First-principles data

According to HSE06 + Boltzmann transport with a constant mean free path, orthorhombic GaPdY in Pnma, no. 62 (r2SCAN-relaxed structure, b < a < c) (remark: the same calculation in r2SCAN missed its lab check) has a 1/(e·abs(mean R_H)) at 295 K of 6.63 ×10²² cm⁻³ and a μ_H(295 K) per nm of mean free path of 0.576 cm²/(V s).
At the HSE06 + Boltzmann transport with a constant mean free path level, potarite (HgPd) in P4/mmm, no. 123 (relaxed using the r2SCAN functional) (remark: the same calculation in r2SCAN missed its lab check) shows a 1/(e·abs(mean R_H)) at 295 K of 47.0 ×10²² cm⁻³ and a μ_H(295 K) per nm of mean free path of 0.106 cm²/(V s).
At the r²SCAN + Boltzmann transport with a constant mean free path level, orthorhombic AuCaIn in Pnma, no. 62 (r2SCAN-relaxed structure, b < a < c) (remark: this method missed its lab check) shows a 1/(e·abs(mean R_H)) at 295 K of 2.28 ×10²² cm⁻³ and a μ_H(295 K) per nm of mean free path of 1.28 cm²/(V s).
At the HSE06 + Boltzmann transport with a constant mean free path level, monoclinic Mo2S2Sb in P21/m, no. 11 (r2SCAN-relaxed structure, b < a < c) (remark: the same calculation in r2SCAN missed its lab check; so anisotropic that a polycrystal's value can lie far from the mean) shows a 1/(e·abs(mean R_H)) at 295 K of 1.03 ×10²² cm⁻³ and a μ_H(295 K) per nm of mean free path of 2.07 cm²/(V s).